| crystal | case | functional | remark | result |
|---|---|---|---|---|
| h-boron nitride | Vac(B), at the measured lattice, charge -2, spin 1/2, about Cs symmetry, nucleus: N with 2 B at 1.39 to 1.40 Å, with the most spin, mean of 2 alike | HSE06 hybrid DFT | the sign means little, as η is near 1 | quadrupole coupling eQVzz/h of ¹⁴N -0.80 MHz; field-gradient asymmetry η 0.97 |
| free-standing (011) slab of monoclinic (P21/c) Hf0.5Zr0.5O2 with 8 cation layers | Hf and Zr in alternate planes, with 2 H2O taken up on each face per 38 Å² cell | r2SCAN+rVV10 | this method missed its lab check | surface energy (mean of both faces, relative to the crystal and free H2O at 0 K) 0.27 J/m2; energy change from the bare film (per H2O taken up, negative if favorable) -1.899 eV |